La3VN5 (space group I4/mcm); r²SCAN; incompressibility 132 GPa
Sc5Ge2Bi2 (space group Cmce); r²SCAN; ρλ figure of merit along the worst transport axis 80.4 ×10⁻¹⁶ Ω m²
cubic AgAmCl6Cs2 (space group Fm-3m); r2SCAN+rVV10; Am-site μ_spin magnitude (incl. SOC) 5.54 Bohr magnetons
monoclinic Ag2Ba8Zn (space group C2/m); r²SCAN; magnetization 0.016 T; Fermi-level spin polarization 19 %